First-principles data

We ran HISS on orthorhombic CoNi2Cu3Al6 in Cmmm and found that its density of states within about 0.4 eV of the Fermi level is 0.184 states/eV per atom, its spin polarisation near the Fermi level is -16.49 % and its largest spin moment on one atom is 1.466 μB. When trigonal La3BiSe2 in P-3m1 is calculated with rVV10, the density of states within about 0.4 eV of the Fermi level is 0.557 states/eV per atom. When a neutral Y vacancy in YMo2Si2C in P4/mmm (48-atom cell) is calculated with HSE06, the density of states within about 0.4 eV of the Fermi level is 0.341 states/eV per atom. When WCo in P63/mmc is calculated with r2SCAN, the density of states within about 0.4 eV of the Fermi level is 0.839 states/eV per atom. When Rh substituting for Ni in Ni3Sn in P63/mmc (1 in 18) is calculated with PBEsol, the density of states within about 0.4 eV of the Fermi level is 0.877 states/eV per atom. When the neutral V_Zn defect (13-fold site) in tetragonal BaLa2Zn3 in P4/mmm (24-atom host supercell) is calculated with PBEsol, the density of states within about 0.4 eV of the Fermi level is 0.954 states/eV per atom. When the Au_Ag defect in hexagonal Zr5AgSn3 in P6_3/mcm (sublattice concentration 1/4) is calculated with PBEsol, the density of states within about 0.4 eV of the Fermi level is 0.737 states/eV per atom. When Ti3CrCN3 in R3m is calculated with r2SCAN, the density of states within about 0.4 eV of the Fermi level is 0.301 states/eV per atom, the spin polarisation near the Fermi level is -18.25 % and the largest spin moment on one atom is 2.662 μB. We ran r2SCAN on the Si_Se defect (site 1 of 2) in 4H(b)-TaSe2 (sublattice concentration 1/24) and found that its density of states within about 0.4 eV of the Fermi level is 0.507 states/eV per atom. We ran SOGGA on the neutral V_Ag defect (site 1 of 2) in orthorhombic PdAg2 in Pnma (36-atom host supercell) and found that its density of states within about 0.4 eV of the Fermi level is 0.397 states/eV per atom. When the neutral V_P defect (5-fold site) in orthorhombic La3Cu4P4 in Immm (33-atom host supercell) is calculated with r2SCAN+SOC, the density of states within about 0.4 eV of the Fermi level is 0.404 states/eV per atom. We ran LDA on the Fe_Co defect (site 5 of 5) in hexagonal RuIr2Co9 in P-6m2 (11.1% Fe-doped) and found that its density of states within about 0.4 eV of the Fermi level is 1.272 states/eV per atom, its spin polarisation near the Fermi level is -5.49 %, its net spin moment of the cell is 11.43 μB and its largest spin moment on one atom is 1.637 μB. We ran r2SCAN+SOC on HfNi6Sn in P4/mmm (remark: doubtful: the average over energy may be far from the value at the Fermi level itself, and can even change the other way) and found that its density of states within about 0.4 eV of the Fermi level is 0.568 states/eV per atom. We ran r2SCAN+rVV10 on BaPtZnIn in R3m and found that its density of states within about 0.4 eV of the Fermi level is 0.512 states/eV per atom. We ran PBEsol on cubic SrMg4La in F-43m and found that its density of states within about 0.4 eV of the Fermi level is 0.848 states/eV per atom. When cubic Y2ZnIn in Fm-3m is calculated with HSE06, the density of states within about 0.4 eV of the Fermi level is 0.519 states/eV per atom. We ran PBEsol+D3(BJ) on a neutral Al vacancy (5-fold site) in Sr2Ag4ZnAl3 in P-4m2 (40-atom cell) and found that its density of states within about 0.4 eV of the Fermi level is 0.532 states/eV per atom. We ran PBEsol on the neutral V_In defect in rhombohedral Sn2In3AuS8 in R3m (28-atom host supercell) and found that its density of states within about 0.4 eV of the Fermi level is 0.247 states/eV per atom. When CoRh3Cu4Al8 in Imm2 is calculated with PBEsol, the density of states within about 0.4 eV of the Fermi level is 0.130 states/eV per atom and the energy of mixing from RhCuAl2 and CoCuAl2 in the Cmme structure is 4.094 meV/atom. We ran PBEsol on the Al_Sn defect in monoclinic SnGe4 in C2/m (sublattice concentration 1/6) and found that its density of states within about 0.4 eV of the Fermi level is 0.106 states/eV per atom. We ran rev-vdW-DF2 on Si substituting for C in MgHf2C in R-3m (1 in 13) and found that its density of states within about 0.4 eV of the Fermi level is 0.438 states/eV per atom. We ran HSE03 on the Cu_Pd defect in tetragonal YPdZnGe2 in I-4m2 (sublattice concentration 1/5) and found that its density of states within about 0.4 eV of the Fermi level is 0.183 states/eV per atom. We ran r2SCAN+SOC on the Si_Ge defect in trigonal Sc3ZnAl3Ge2 in P31m (sublattice concentration 1/6) and found that its density of states within about 0.4 eV of the Fermi level is 0.431 states/eV per atom. We ran r2SCAN on the Si_C defect (site 2 of 2) in rhombohedral Sc8C4N in R-3m (25% Si-doped) (remark: doubtful: the average over energy may be far from the value at the Fermi level itself, and can even change the other way) and found that its density of states within about 0.4 eV of the Fermi level is 0.567 states/eV per atom. We ran r2SCAN on the Cl_S defect in tetragonal AgCu2TiS4 in I-42m (sublattice concentration 1/16) and found that its density of states within about 0.4 eV of the Fermi level is 0.599 states/eV per atom. We ran PBEsol on BaZn2GeSi in I4mm and found that its density of states within about 0.4 eV of the Fermi level is 0.193 states/eV per atom. We ran HSE06 on the neutral N_i defect in hexagonal Ti4InSbN2 in P-6m2 (32-atom host supercell) and found that its density of states within about 0.4 eV of the Fermi level is 0.404 states/eV per atom. When a neutral Y vacancy (17-fold site) in Y3Ru2Al9 in Immm (42-atom cell) is calculated with optB86b-vdW, the density of states within about 0.4 eV of the Fermi level is 0.479 states/eV per atom. When tetragonal Sr2Pt3NiAl4 in P-4m2 is calculated with PBEsol, the density of states within about 0.4 eV of the Fermi level is 0.536 states/eV per atom. We ran HSE06 on the W_Sn defect in L12 Pt3Sn (sublattice concentration 1/8) and found that its density of states within about 0.4 eV of the Fermi level is 0.279 states/eV per atom. We ran r2SCAN on the Ta_Co defect in D019 MoCo3 in P6_3/mmc (sublattice concentration 1/18) and found that its density of states within about 0.4 eV of the Fermi level is 0.785 states/eV per atom, its spin polarisation near the Fermi level is 2.07 % and its largest spin moment on one atom is 1.102 μB. When the Sb_V defect in body-centered cubic V (sublattice concentration 1/32) is calculated with HSE06, the density of states within about 0.4 eV of the Fermi level is 1.068 states/eV per atom.